formula; system; theory; remark; E_seg at the most stable site (reference: most stable site in bulk Mo, negative = bound) [eV]
F solute at the bcc Mo Σ7 (321)[-111] STGB; number of solute atoms per unit GB area = 1.08 nm⁻²; DFT-r2SCAN; this method missed its lab check; -2.70